Q: What does DFT (r2SCAN) give for a neutral La vacancy (17-fold site) in La4NiGa3 [Pmm2] (32-atom cell)?
A: The largest host-atom relaxation distance is 0.479 Å.

Task: estimate the DFT (r2SCAN) result for a Ge(i)^0 center in Ge9C [#8] (periodic cell with 30 atoms).
Answer: largest host-atom relaxation distance 1.045 Å

Q: What does DFT (r2SCAN) give for a Bi(i)^0 center in Pd3Bi2S2 [#199] (periodic cell with 28 atoms)?
A: The largest host-atom relaxation distance is 2.147 Å.

Q: What does r²SCAN+D3(BJ) give for a Cu(i)^0 center in CdHg2S3 [#5] (periodic cell with 24 atoms)?
A: The largest host-atom relaxation distance is 0.550 Å.